DFT results

At the r2SCAN on HSE06 geometries level, a Rh-on-Ga substitution in GaN (charge -1, spin 3/2, about C3v symmetry, nucleus: N with 4 Ga at 1.95 to 1.96 Å, 3.24 Å from the atom with the most spin) (remark: in a test radical the isotropic part was over 25% off the all-electron value) shows an a_iso(¹⁴N) of 2.12 MHz and an axial part b of the ¹⁴N hyperfine interaction (A∥ = a_iso + 2b) of 0.22 MHz.

At the r2SCAN on HSE06 geometries level, a Mg-on-B substitution complexed with a H interstitial in BN (F-43m, #216) (charge +1, spin 1/2, about Cs symmetry, nucleus: N with 3 B at 1.50 to 1.52 Å and 1 Mg at 1.83 Å, 2.99 Å from the atom with the most spin, mean of 2 alike) (remark: probably depends on the cell's size; in a test radical the isotropic part was over 25% off the all-electron value) shows an a_iso(¹⁴N) of 2.31 MHz and an axial part b of the ¹⁴N hyperfine interaction (A∥ = a_iso + 2b) of 2.83 MHz.

At the DD-PBE0 on HSE06 geometries level, an Os-on-Al substitution in AlN (charge +3, spin 1, about C3v symmetry, nucleus: N with 1 Os at 1.86 Å and 3 Al at 2.00 to 2.03 Å, 1.86 Å from the atom with the most spin, mean of 3 alike) shows an a_iso(¹⁴N) of 0.28 MHz, an axial part b of the ¹⁴N hyperfine interaction (A∥ = a_iso + 2b) of -2.39 MHz, a ¹⁴N NQCC of 1.74 MHz and a N↑ − N↓ in the atom's Voronoi cell of 0.140 electrons.